Calculated properties

compound & case & theory & remark & result \\
\hline
silicon & substitutional Au atom neighboring an interstitial H atom, charge 0, spin 1, about Cs symmetry & hybrid DFT (HSE06) & the ground state is unsure & total spin population on the Au atoms 0.31 electrons; total spin population on the H atoms 0.05 electrons; total spin population on the Si atoms 1.64 electrons \\
Ca-Si co-doped wurtzite AlN with 8.33% Ca and 8.33% Si on the cation sites & stress-free, one quasi-random Al40Ca4Si4N48 cell, uniform polarization reversal through the layered hexagonal structure & r2SCAN+rVV10 & not checked against measurements & polarization reversal barrier 249.0 meV per formula unit; total energy change on polarization reversal with the dopant configuration frozen 1.9 meV per formula unit; ½ΔP on switching, c-axis component 132.8 μC/cm² \\
gas-phase SiOClBr fragmenting into SiOBr and atomic chlorine & - & B2GP-PLYP-D3(BJ)//ωB97X-D3(BJ) & not checked against measurements & BDE at 0 K 4.18 eV \\
bare W(110) slab & tetrakis(tert-butoxo)hafnium adsorbed on a full inhibitor layer of 3-hexyne (bound by hexyne → C6H9* + ½ H2; 3.4 per nm²), less one molecule per cell,, 1.48 nm² cell & transition-state theory on optB88-vdW//r2SCAN+rVV10 & not checked against measurements; its electronic state is in doubt; with estimated vibrations & molecular desorption activation energy from the local Arrhenius slope at 250 °C 1.26 eV; 150 °C rate constant for desorption as the intact molecule, as log10(k/s⁻¹) 5.8; 250 °C rate constant for desorption as the intact molecule, as log10(k/s⁻¹) 8.7; 350 °C rate constant for desorption as the intact molecule, as log10(k/s⁻¹) 10.7 \\